Simulation summary

NiAl (Pm-3m), one F atom captured by the Al monovacancy, F coordinated by 2 Al, one Ni displaced from its lattice site onto the Al sublattice | r²SCAN | vibrational energy ħω of F in the fixed host (lowest of three modes): 21 meV | vibrational energy ħω of F in the fixed host (middle of three modes): 30 meV | vibrational energy ħω of F in the fixed host (highest of three modes): 34 meV
Mo3Al (Pm-3n), F trapped at a vacancy of Mo, F next to 1 Al and 2 Mo | r²SCAN | vibrational energy ħω of F in the fixed host (lowest of three modes): 29 meV | vibrational energy ħω of F in the fixed host (middle of three modes): 35 meV | vibrational energy ħω of F in the fixed host (highest of three modes): 39 meV